DFT results

m-hafnium(IV) oxide, Ir on the Hf site, net spin 1 μB at charge -2 and 0 μB at charge -3 by DD-r2SCAN (remark: one charge is never the lowest (negative U)) → triple acceptor level (3−/2−) above Ev 4.68 eV, triple acceptor level (3−/2−) below Ec 1.90 eV
4H-carborundum, Ti interstitial defect, in its lowest form at each charge by DD-r2SCAN (remark: not checked against measurements) → double donor level (1+/2+) above Ev 1.99 eV, pressure coefficient of ε(+2/+1) − EV 0 meV/GPa, pressure coefficient of the depth of the (+2/+1) charge transition level below the conduction band edge 3 meV/GPa